Computed values

- beryllium-doped BAs with a dopant concentration of 10^19 cm⁻³, annealed at 600 °C after growth at 900 °C, an anion share of 0 and a hydrogen partial pressure of 10^−1 bar: VASP (PBEsol) (remark: an upper limit) log10 of the compensating charge density in cm⁻³ 12
- beryllium-doped BAs with a dopant concentration of 10^19.2 cm⁻³, annealed at 575 °C after growth at 825 °C, an anion share of 1 and a hydrogen partial pressure of 10^−3.5 bar: VASP (PBEsol with hybrid band edges) (remark: an upper limit) log10 of the compensating charge density in cm⁻³ 12
- GaAs containing 10^18 Zn atoms/cm³, grown at 650 °C and anion richness 0.3 (0 = anion-poor, 1 = anion-rich): our DFT code (r²SCAN) (remark: an upper limit) log10 of the compensating charge density in cm⁻³ 12
- WS2 containing 10^20.7 Nb atoms/cm³, grown at 650 °C and anion richness 0.3 (0 = anion-poor, 1 = anion-rich): VASP (PBEsol) (remark: an upper limit) log10 of the compensating charge density in cm⁻³ 12
- cubic-phase AlN containing 10^15 Mg atoms/cm³ after growth at 1100 °C with anion share 1: our DFT code (r²SCAN) (remark: an upper limit) log10 of the compensating charge density in cm⁻³ 12
- 10^20 cm⁻³ B-doped Si–40 at.% Ge grown at a temperature of 750 °C: HSE (25% exact exchange in Si, 33% in Ge) defect energies with mass action (remark: an upper limit) log10 of the compensating charge density in cm⁻³ 12
- MoS2 containing 10^19.5 Nb atoms/cm³, grown at 700 °C and anion richness 0 (0 = anion-poor, 1 = anion-rich): VASP (PBEsol) (remark: an upper limit) log10 of the compensating charge density in cm⁻³ 12
- B-doped diamond (C) with a dopant concentration of 10^20.05 cm⁻³, annealed at 600 °C after growth at 1700 °C and a hydrogen pressure of 10^−1 bar: VASP (PBEsol) (remark: hydrogen from H2 or its compound with the anion, whichever gives it the lower chemical potential; an upper limit) log10 of the compensating charge density in cm⁻³ 12
- 10^20.12 cm⁻³ Ga-doped germanium grown at a temperature of 800 °C: HSE (25% exact exchange in Si, 33% in Ge) defect energies in mass action (remark: an upper limit) log10 of the compensating charge density in cm⁻³ 12
- CuGaS2 doped to 10^17.5 cm⁻³ with beryllium, grown at 950 °C in 10^−1.5 bar of hydrogen with anion and copper shares of 1 and 1 respectively, and subsequently annealed at 375 °C: HSE (33% exact exchange) defect energies with mass action (remark: hydrogen from H2 or its compound with the anion, whichever gives it the lower chemical potential) log10 of the compensating charge density in cm⁻³ 17.38, chemical-potential supersaturation -0.814 eV
- Cu2O, doped with 10^19 cm⁻³ Li, grown at 1100 °C with anion share 0.55: our DFT code (r²SCAN) log10 of the compensating charge density in cm⁻³ 17.31
- Be-doped (10^17.15 cm⁻³) GaAs alloyed with 40% GaP and grown at 600 °C with an anion share of 0.7: our DFT code (r²SCAN) (remark: an upper limit) log10 of the compensating charge density in cm⁻³ 12
- 4H-SiC crystal grown at 1200 °C (anion share 1) with Al incorporated at 10^17.9 cm⁻³: our DFT code (r²SCAN) (remark: an upper limit) log10 of the compensating charge density in cm⁻³ 12
- GaAs containing 10^17.5 Cd atoms/cm³, grown at 475 °C and anion richness 0.4 (0 = anion-poor, 1 = anion-rich): our DFT code (r²SCAN) (remark: an upper limit) log10 of the compensating charge density in cm⁻³ 12
- WSe2 containing 10^20.3 Nb atoms/cm³, grown at 1100 °C and anion richness 0.8 (0 = anion-poor, 1 = anion-rich): HSE06 defect energies in mass action (remark: an upper limit) log10 of the compensating charge density in cm⁻³ 12
- sodium-doped SnS with a dopant concentration of 10^18 cm⁻³, annealed at 250 °C after growth at 300 °C, an anion share of 1 and a hydrogen partial pressure of 10^−2 bar: HSE (33% exact exchange) defect energies in mass action (remark: hydrogen from H2 or its compound with the anion, whichever gives it the lower chemical potential; an upper limit) log10 of the compensating charge density in cm⁻³ 12
- MoSe2, doped with 10^19.78 cm⁻³ Nb, grown at 1100 °C with anion share 0.7: HSE06 defect energies with mass action (remark: an upper limit) log10 of the compensating charge density in cm⁻³ 12
- MoS2–WS2 alloy (30% WS2) doped with Ta to 10^20.7 cm⁻³, grown at 800 °C, anion share 1 and a hydrogen partial pressure of 10^−4 bar, with a post-growth anneal at 675 °C: our DFT code (r²SCAN) (remark: hydrogen from H2 or its compound with the anion, whichever gives it the lower chemical potential; an upper limit) log10 of the compensating charge density in cm⁻³ 12